Simulation summary

HSE06 gives C2H24Co2N22O8 (P-1) a theoretical min. direct gap of 3.54 eV and a theoretical E_gap with SO coupling of 3.54 eV.
r²SCAN+rVV10 gives BaPb2O2Te (P21/m) a cell volume per atom of 26.2 Å3/atom.
HSE06 predicts that AlCrTiO6 (P42nm) has a theoretical min. direct gap of 1.05 eV.
r²SCAN+rVV10 gives NiGeS3 (C2/m) a mean Bader charge on nickel atoms of 0.57 e, a mean Bader charge on germanium atoms of 1.37 e and a mean Bader charge on sulfur atoms of -0.65 e.
r²SCAN+rVV10 gives C2H10AlB5N2O10 (Pc) a mean Bader charge on nitrogen atoms of -1.17 e, a mean Bader charge on hydrogen atoms of 0.34 e, a mean Bader charge on aluminum atoms of 2.58 e, a mean Bader charge on boron atoms of 2.43 e, a mean Bader charge on carbon atoms of 0.33 e and a mean Bader charge on oxygen atoms of -1.64 e.
r²SCAN+rVV10 gives C22H16N6O10Zn (P-1) an electric field gradient V_zz at Zn of 4.16 ×10²¹ V/m², an electric field gradient asymmetry η at the zinc nucleus of 0.29, a Zn quadrupolar coupling constant C_Q (absolute value) of 12.3 MHz and a highest Zn NQR frequency of 3.62 MHz.
r2SCAN gives Ti6IrBi (Pm-3) (remark: metallic, and in good metals electrons carry most of the heat) a bulk-to-shear modulus ratio of 2.59, a compressional wave velocity of 5.00 km/s, a shear sound velocity of 2.53 km/s, a Debye-averaged speed of sound of 2.83 km/s, a Debye characteristic temperature of 328 K and a minimum phonon thermal conductivity of 0.85 W m-1 K-1.
r2SCAN gives Zr2Mn (P-3m1) an electric field gradient V_zz at Zr of 0.42 ×10²¹ V/m², an electric field gradient asymmetry η at the zirconium nucleus of 0.00, a Zr quadrupolar coupling constant C_Q (absolute value) of 1.80 MHz, a highest Zr NQR frequency of 0.539 MHz, an electric field gradient V_zz at Mn of 3.18 ×10²¹ V/m² and an electric field gradient asymmetry η at the manganese nucleus of 0.00.
r2SCAN gives BaPt3Al2 (P6/mmm) an electric field gradient V_zz at Ba of 7.01 ×10²¹ V/m², an electric field gradient asymmetry η at the barium nucleus of 0.00, a Ba quadrupolar coupling constant C_Q (absolute value) of 40.0 MHz, a highest Ba NQR frequency of 20.0 MHz, an electric field gradient V_zz at Al of -2.25 ×10²¹ V/m² and an electric field gradient asymmetry η at the aluminum nucleus of 0.00.
r2SCAN gives Co5Ru (Amm2) a Co-3d N(E_F) per eV per Co atom of 0.69 and a Ru-4d N(E_F) per eV per Ru atom of 0.88.
r2SCAN gives NbCo4Ga (F-43m) an average atomic basin volume of niobium from Bader analysis of 13.8 Å3, an average atomic basin volume of cobalt from Bader analysis of 11.8 Å3 and an average atomic basin volume of gallium from Bader analysis of 13.8 Å3.
r2SCAN gives FeNi9Si2 (P4/mmm) a cell volume per atom of 10.6 Å3/atom.
r2SCAN gives YPdSi (Pmmn) an imaginary part of the interband dielectric function at 0.5 eV of 38, an imaginary part of the interband dielectric function at 0.75 eV of 27, an imaginary part of the interband dielectric function at 1 eV of 20, an imaginary part of the interband dielectric function at 1.25 eV of 19, an imaginary part of the interband dielectric function at 1.5 eV of 17 and an imaginary part of the interband dielectric function at 2 eV of 15.
r²SCAN+rVV10 predicts that C15H18N2O2 (P-1) has a distance between the nearest hydrogen and nitrogen atoms of 1.02 Å, a distance between the nearest carbon and hydrogen atoms of 1.08 Å, a distance between the nearest carbon and oxygen atoms of 1.25 Å, a distance between the nearest carbon and nitrogen atoms of 1.33 Å and a shortest C–C distance of 1.37 Å.
r²SCAN+U predicts that AmVSiO5 (P-1) has a m_e* (18° from [001]) of 5.5 m_e and an electron effective mass m_e* at 17° from a of 18 m_e.
r²SCAN+rVV10 gives C9H16B10N2 (P-1) a valence-band hole effective mass at an angle of 13° to the reciprocal axis c* of 3.4 m_e and a valence-band hole effective mass at an angle of 14° to a of 14 m_e.
r²SCAN+rVV10 predicts that Rb2Np2S5 (Cmce) has a magnitude of the Np spin magnetic moment with spin-orbit coupling of 2.79 μ_B and a total spin moment (SOC included) of 5.74 μB per formula unit.
r2SCAN predicts that AcCuZnP2 (P3m1) has an E_above_hull of 15 meV atom⁻¹, a cohesive energy per atom of 3.97 eV atom⁻¹, a mass density of 6.75 g/cc and a formation energy per atom including spin-orbit coupling of -0.836 eV atom⁻¹.
r2SCAN predicts that Y6AuSe2S3 (C2/m) has an unscreened plasma energy of the conduction electrons of 2.44 eV, an unscreened plasma energy (minimum over polarisation directions) of 2.10 eV, a lowest bulk plasmon energy of 16.57 eV, a plasmonic FOM (−Re ε/Im ε) at 633 nm of 0.55, a solar-weighted absorptance of an optically thick sample of 46 % and a fraction of daylight transmitted by a 10-nm-thick film of 46 %.
r2SCAN gives Ca6Ga2O (P21/c) an incompressibility K of 27.3 GPa.
r2SCAN predicts that Sr2LaNbN4 (Pmn21) has an electric field gradient V_zz at Sr of -5.27 ×10²¹ V/m², an electric field gradient asymmetry η at the strontium nucleus of 0.30, a Sr quadrupolar coupling constant C_Q (absolute value) of 38.8 MHz, a highest Sr NQR frequency of 6.43 MHz, an electric field gradient V_zz at La of -6.57 ×10²¹ V/m² and an electric field gradient asymmetry η at the lanthanum nucleus of 0.91.
r2SCAN gives Mn4ZnGa3 (Pmmm) an electric field gradient V_zz at Zn of -2.79 ×10²¹ V/m², an electric field gradient asymmetry η at the zinc nucleus of 0.13, a Zn quadrupolar coupling constant C_Q (absolute value) of 8.24 MHz and a highest Zn NQR frequency of 2.46 MHz.
r2SCAN predicts that KCO2N3 (P21/c) has an elastic constant C11 of 38.1 GPa, an elastic constant C12 of 9.7 GPa, an elastic constant C13 of 17.7 GPa, an elastic constant C22 of 17.2 GPa, an elastic constant C23 of 12.4 GPa and an elastic constant C33 of 28.3 GPa.
r2SCAN predicts that Y2Sc4Au3C3 (C2/c) has an yttrium site moment of 0.04 μ_B.
r2SCAN predicts that Rb2NaGdF6 (Fm-3m) has a N_V (300 K) of 2.6e+21 cm^-3, an energy offset ΔE to the next same-spin valence band of 0.00 eV and an absolute energy difference between the majority- and minority-spin VBMs of 0.89 eV.
r²SCAN+rVV10 predicts that K2MgPu2Se6 (C2/m) has a cell volume per atom of 30.2 Å3/atom.
r2SCAN gives UOs4B4 (I41/acd) an average atomic basin volume of uranium from Bader analysis of 17.2 Å3, an average atomic basin volume of osmium from Bader analysis of 15.3 Å3 and an average atomic basin volume of boron from Bader analysis of 7.2 Å3.
r2SCAN predicts that Y2V2Ge2C (I4/mmm) has a distance between the nearest vanadium and carbon atoms of 2.04 Å, a distance between the nearest yttrium and carbon atoms of 2.44 Å and a distance between the nearest vanadium and germanium atoms of 2.73 Å.
r2SCAN predicts that MoFe2Ni (I-4m2) has a Mo-4d N(E_F) per eV per Mo atom of 0.78, a Fe-3d N(E_F) per eV per Fe atom of 0.51 and a Ni-3d N(E_F) per eV per Ni atom of 0.32.
r2SCAN gives clinopyroxene MgGeO3 (C2/c) an electric field gradient V_zz at Ge of -11.4 ×10²¹ V/m², an electric field gradient asymmetry η at the germanium nucleus of 0.43, a Ge quadrupolar coupling constant C_Q (absolute value) of 54.0 MHz and a highest Ge NQR frequency of 8.86 MHz.
HSE06 predicts that Na2UO3 (C2/m) has a theoretical min. direct gap of 2.64 eV.
r2SCAN gives Ca3Y3ScS8 (R-3m) an unscreened plasma energy of the conduction electrons of 3.30 eV, an unscreened plasma energy (minimum over polarisation directions) of 3.06 eV, a lowest bulk plasmon energy of 1.56 eV, a width of the transparency window above the plasmon of 1.99 eV, a solar-weighted absorptance of an optically thick sample of 66 % and a fraction of daylight transmitted by a 10-nm-thick film of 92 %.